Calculated properties

When RbZnIn2Br5 (I4/mcm) is calculated with r2SCAN+rVV10, the ΔH_f is -1.13 eV/atom.
We ran r2SCAN meta-GGA on NaMgBr2Cl (Cmcm) and found that its ΔH_f is -1.85 eV/atom.
We ran r2SCAN meta-GGA on GdNiIn2 (Cmcm) and found that its ΔH_f is -0.51 eV/atom.
When Hf5Zr5Sn6 (Amm2) is calculated with r2SCAN meta-GGA, the ΔH_f is -0.55 eV/atom.